{"formula": "FeAl₆(100) (Cmcm)/MoS₂(0001) (R3m) interface, fit 2", "xc": "r²SCAN+rVV10 with HSE06 band edges", "remark": "this method failed a lab check: a barrier's change between two metals on one substrate", "electron Schottky barrier [eV]": 0.353, "hole Schottky barrier [eV]": 1.06}
{"formula": "Fm-3m Pt(111) on P-3m1 HfSe2(0001), fit 2", "xc": "r²SCAN+rVV10 with HSE06 band edges", "remark": "this method failed a lab check: a barrier's change between two metals on one substrate", "electron Schottky barrier [eV]": 0.239, "hole Schottky barrier [eV]": 0.760}